DFT results

Fe4Co(0 0 1) surface [Fmmm], 9.9 Å film | GGA-PBEsol | largest spin moment on one atom 2.551 μB
ordered Ba0.25Ca0.75Al2 [Cm], Sn atom occupying an Al lattice site (site 2 of 4), 1 in 24 | r²SCAN | substitution energy -0.2 eV